According to r²SCAN+U, quasi-harmonic to first order, pyrophanite (manganese metatitanate) (R-3) has a r2SCAN+U mean linear CTE at room temperature of 8.4 10⁻⁶/K, an average linear CTE (300–1000 K, r2SCAN+U) of 9.7 10⁻⁶/K, a mean Grüneisen coefficient at room temperature using Hubbard-corrected r2SCAN of 1.45 and a (∂p/∂T)_V (300 K, r2SCAN+U) of 4.23 MPa/K.